Simulation summary

| Formula | Case | Method | Remark | Result |
|---|---|---|---|---|
| tetragonal P42/nmc phase of HfO2 with Gd (12.5% of cation sites) and Ce (6.25% of cation sites), charge-balanced by vacancies on 3.12% of the O sublattice | stress-free, one quasi-random Hf26Gd4Ce2O62 cell | r2SCAN | the same calculation in r2SCAN+rVV10 missed its lab check; the tetragonal cell is distorted, and is tetragonal only on average | mean static permittivity (at fixed strain) 28.6; lowest principal static permittivity (at fixed strain) 26.2; middle principal static permittivity (at fixed strain) 27.6; highest principal static permittivity (at fixed strain) 32.0 |
| perovskite-type CaTiO3 in which tin replaces 1 of the titanium atoms in 8 formula units | stress-free, space group P1, pseudocubic axes a ≤ b ≤ c, single domain at 0 K and fixed strain | r2SCAN+rVV10 with PBEsol's Born charges and ε∞ | this method missed its lab check; functionals disagree on how polar it is; the cell is polar, so this may be a frozen ferroelectric's response; r2SCAN+rVV10 overestimates undoped CaTiO3's permittivity | mean static permittivity 195; static permittivity along a 212; static permittivity along b 205; static permittivity along c 167 |
| Ce-doped t-Hf0.5Zr0.5O2 (P42/nmc, 6.25% Ce on cation sites) | clamped to the polar phase's (001) plane at -3% biaxial strain, in its own lowest orientation, one quasi-random Hf15Zr15Ce2O64 cell | LDA | the same calculation in r2SCAN+rVV10 missed its lab check | mean static permittivity (at fixed strain) 36.9; static permittivity normal to the film (at fixed strain, with its fourfold axis along the film's normal) 20.1; lowest principal static permittivity (at fixed strain) 20.1; middle principal static permittivity (at fixed strain) 40.5; highest principal static permittivity (at fixed strain) 50.2 |
| polar orthorhombic (Pca2_1) HfO2, Al on 12.5% of cation sites, Ti on 6.25% of cation sites, compensating O vacancies on 3.12% of O sites | stress-free, one quasi-random Hf26Al4Ti2O62 cell | LDA | - | mean static permittivity (at fixed strain) 27.1; static permittivity along the long axis a (at fixed strain) 19.6; static permittivity along b (at fixed strain) 25.9; static permittivity along the polar axis c (at fixed strain) 35.7 |
| monoclinic P21/c Hf0.75Zr0.25O2 with 12.5% cation-site Al doping and 3.12% of O sites vacant for charge compensation | stress-free, one quasi-random Hf21Zr7Al4O62 cell | LDA | - | mean static permittivity (at fixed strain) 17.3; lowest principal static permittivity (at fixed strain) 14.6; middle principal static permittivity (at fixed strain) 17.8; highest principal static permittivity (at fixed strain) 19.4 |
| polar orthorhombic (space group No. 29) ZrO2 with Ca on 3.12% of cation sites, compensating V_O on 1.56% and uncompensated V_O on 3.12% of O sites | stress-free, one quasi-random Zr31CaO61 cell | r2SCAN | not checked against measurements | mean static permittivity (at fixed strain) 26.6; mean optical permittivity 5.38; static permittivity along the long axis a (at fixed strain) 22.0; static permittivity along b (at fixed strain) 27.3; static permittivity along the polar axis c (at fixed strain) 30.5 |
| (Y, Cl) co-doped anatase TiO2 (1 Y_Ti + 1 Cl_O in 8 f.u.) | lowest arrangement found, stress-free, space group P1, the ideal anatase cell's axes a ≤ b, single domain at 0 K and fixed strain | LDA | the same calculation in r2SCAN+rVV10 missed its lab check; functionals disagree over twofold along one direction; functionals give different space groups; the cell is polar, so this may be a frozen ferroelectric's response | mean static permittivity 55.8; static permittivity along a 80.6; static permittivity along b 61.6; static permittivity along c 25.2 |
| noncentrosymmetric orthorhombic Pca2₁ polymorph of ZrO2 | (101) film at -2% biaxial strain | r2SCAN+rVV10 | not checked against measurements | mean static permittivity (at fixed strain) 23.8; static permittivity normal to the film (at fixed strain) 24.8; mean optical permittivity 5.07; static permittivity along the long axis a (at fixed strain) 20.8; static permittivity along b (at fixed strain) 24.2; static permittivity along the polar axis c (at fixed strain) 26.5 |
| monoclinic P21/c ZrO2 with 6.25% of the cation sites substituted by Mo and 3.12% left vacant for charge compensation | stress-free, one quasi-random Zr29Mo2O64 cell | PBEsol | - | mean static permittivity (at fixed strain) 21.7; lowest principal static permittivity (at fixed strain) 18.5; middle principal static permittivity (at fixed strain) 22.9; highest principal static permittivity (at fixed strain) 23.8 |
| rutile TiO2 with 1 Ca for Ti and 2 F for O in 8 formula units | lowest arrangement found, stress-free, space group P1, the ideal rutile cell's axes a ≤ b, single domain at 0 K and fixed strain | r2SCAN+rVV10 with PBEsol's Born charges and ε∞ | this method missed its lab check; undoped rutile TiO2 comes out much too soft | mean static permittivity 68.7; static permittivity along a 69.5; static permittivity along b 66.5; static permittivity along c 70.2 |
| tetragonal (P42/nmc) HfO2 with Si on 12.5% of the cation sites, with the dopants filling adjacent cation planes in turn, normal to the polar phase's a axis | stress-free, Hf28Si4O64 cell | LDA | the same calculation in r2SCAN+rVV10 missed its lab check; the tetragonal cell is distorted, and is tetragonal only on average | mean static permittivity (at fixed strain) 24.8; lowest principal static permittivity (at fixed strain) 17.7; middle principal static permittivity (at fixed strain) 28.0; highest principal static permittivity (at fixed strain) 28.9 |
| Ruddlesden-Popper Sr2TiO4 with 2 Al for Ti and 1 O vacancy in 4 formula units | lowest arrangement found, stress-free, space group Cmmm, the ideal Ruddlesden-Popper cell's axes a ≤ b, single domain at 0 K and fixed strain | r2SCAN+rVV10 with PBEsol's Born charges and ε∞ | this method missed its lab check | mean static permittivity 30.5; static permittivity along a 39.3; static permittivity along b 39.1; static permittivity along c 13.3 |
| polar orthorhombic (Pca21) HfO2 with Si on 6.25% of the cation sites | (111) film at -1% biaxial strain, one quasi-random Hf30Si2O64 cell | r2SCAN+rVV10 | not checked against measurements | mean static permittivity (at fixed strain) 22.8; static permittivity normal to the film (at fixed strain) 22.5; mean optical permittivity 4.63; static permittivity along the long axis a (at fixed strain) 17.9; static permittivity along b (at fixed strain) 24.9; static permittivity along the polar axis c (at fixed strain) 25.6 |
| tetragonal P42/nmc phase of HfO2 with Y (3.12% of cation sites) and Sc (3.12% of cation sites), charge-balanced by vacancies on 1.56% of the O sublattice | stress-free, one quasi-random Hf30YScO63 cell | PBEsol | the same calculation in r2SCAN+rVV10 missed its lab check; the tetragonal cell is distorted, and is tetragonal only on average | mean static permittivity (at fixed strain) 36.2; lowest principal static permittivity (at fixed strain) 20.7; middle principal static permittivity (at fixed strain) 39.3; highest principal static permittivity (at fixed strain) 48.7 |
| Si-doped t-Hf0.5Zr0.5O2 (P42/nmc, 6.25% Si on cation sites) | clamped to the polar phase's (111) plane at +2% biaxial strain, in its own lowest orientation, one quasi-random Hf15Zr15Si2O64 cell | r2SCAN+rVV10 | this method missed its lab check; the tetragonal cell is distorted, and is tetragonal only on average | mean static permittivity (at fixed strain) 28.2; static permittivity normal to the film (at fixed strain, with its fourfold axis at about 55° to the film's normal) 25.3; lowest principal static permittivity (at fixed strain) 21.3; middle principal static permittivity (at fixed strain) 28.1; highest principal static permittivity (at fixed strain) 35.0 |
| tetragonal P42/nmc phase of ZrO2 with Al (6.25% of cation sites) and Gd (6.25% of cation sites), charge-balanced by vacancies on 3.12% of the O sublattice | stress-free, one quasi-random Zr28Al2Gd2O62 cell | r2SCAN+rVV10 | this method missed its lab check | mean static permittivity (at fixed strain) 32.7; lowest principal static permittivity (at fixed strain) 28.3; middle principal static permittivity (at fixed strain) 30.3; highest principal static permittivity (at fixed strain) 39.4 |
| tetragonal (P42/nmc) HfO2 with La on 6.25% of the cation sites and compensating vacancies on 1.56% of the O sites | clamped to the polar phase's (001) plane at -2% biaxial strain, in its own lowest orientation, one quasi-random Hf30La2O63 cell | LDA | the same calculation in r2SCAN+rVV10 missed its lab check; the tetragonal cell is distorted, and is tetragonal only on average | mean static permittivity (at fixed strain) 30.7; static permittivity normal to the film (at fixed strain, with its fourfold axis along the film's normal) 23.6; lowest principal static permittivity (at fixed strain) 23.5; middle principal static permittivity (at fixed strain) 27.5; highest principal static permittivity (at fixed strain) 40.9 |
| tetragonal (P42/nmc) ZrO2 with Al on 12.5% of the cation sites, Ge on 6.25% of the cation sites and compensating vacancies on 3.12% of the O sites | stress-free, one quasi-random Zr26Al4Ge2O62 cell | PBEsol | the same calculation in r2SCAN+rVV10 missed its lab check; the tetragonal cell is distorted, and is tetragonal only on average | mean static permittivity (at fixed strain) 27.4; lowest principal static permittivity (at fixed strain) 22.0; middle principal static permittivity (at fixed strain) 26.8; highest principal static permittivity (at fixed strain) 33.5 |
| tetragonal P42/nmc phase of ZrO2 with Al (3.12% of cation sites) and Sc (3.12% of cation sites), charge-balanced by vacancies on 1.56% of the O sublattice | stress-free, one quasi-random Zr30AlScO63 cell | r2SCAN | the same calculation in r2SCAN+rVV10 missed its lab check | mean static permittivity (at fixed strain) 54.4; lowest principal static permittivity (at fixed strain) 19.7; middle principal static permittivity (at fixed strain) 61.5; highest principal static permittivity (at fixed strain) 82.0 |
| Ti-doped t-ZrO2 (P42/nmc, 6.25% Ti on cation sites) | clamped to the polar phase's (001) plane at -3% biaxial strain, in its own lowest orientation, one quasi-random Zr30Ti2O64 cell | PBEsol | the same calculation in r2SCAN+rVV10 missed its lab check | mean static permittivity (at fixed strain) 43.7; static permittivity normal to the film (at fixed strain, with its fourfold axis along the film's normal) 19.8; lowest principal static permittivity (at fixed strain) 19.7; middle principal static permittivity (at fixed strain) 50.6; highest principal static permittivity (at fixed strain) 60.9 |
| monoclinic (P21/c) Hf0.5Zr0.5O2 with Mg on 3.12% of the cation sites and compensating vacancies on 1.56% of the O sites | clamped to the polar phase's (001) plane at -2% biaxial strain, in its own lowest orientation, one quasi-random Zr16Hf15MgO63 cell | r2SCAN | not checked against measurements | mean static permittivity (at fixed strain) 17.7; static permittivity normal to the film (at fixed strain, with its long axis along the film's normal and its twofold axis in the film's plane) 15.3; mean optical permittivity 4.67; lowest principal static permittivity (at fixed strain) 14.9; middle principal static permittivity (at fixed strain) 18.7; highest principal static permittivity (at fixed strain) 19.4 |
| perovskite SrTiO3 with 1 Y for Ti and 1 F for O in 4 formula units | lowest arrangement found, stress-free, space group P1, pseudocubic axes a ≤ b ≤ c, single domain at 0 K and fixed strain | PBEsol | the same calculation in r2SCAN+rVV10 missed its lab check; the cell is polar, so this may be a frozen ferroelectric's response; omits the quantum motion that keeps real SrTiO3 non-polar | mean static permittivity 48.5; static permittivity along a 82.2; static permittivity along b 35.0; static permittivity along c 28.3 |
| monoclinic (P21/c) ZrO2 with Te on 6.25% of the cation sites | stress-free, one quasi-random Zr30Te2O64 cell | PBEsol | - | mean static permittivity (at fixed strain) 21.9; lowest principal static permittivity (at fixed strain) 18.4; middle principal static permittivity (at fixed strain) 23.2; highest principal static permittivity (at fixed strain) 24.0 |
| ferroelectric Pca21-phase Hf0.5Zr0.5O2 with uncompensated V_O (1.56% of O sites) | (111) film at -2% biaxial strain, one quasi-random Hf16Zr16O63 cell | PBEsol | not checked against measurements | mean static permittivity (at fixed strain) 23.1; static permittivity normal to the film (at fixed strain) 24.6; mean optical permittivity 5.57; static permittivity along the long axis a (at fixed strain) 20.3; static permittivity along b (at fixed strain) 24.9; static permittivity along the polar axis c (at fixed strain) 24.0 |